{"compound": "trigonal VSn₄Te₁₀", "space_group": "P3̄m1, trigonal", "system": "[112̄0] axis strained uniaxially by -3%", "method": "HISS", "largest atomic spin magnetic moment [μB]": 2.277}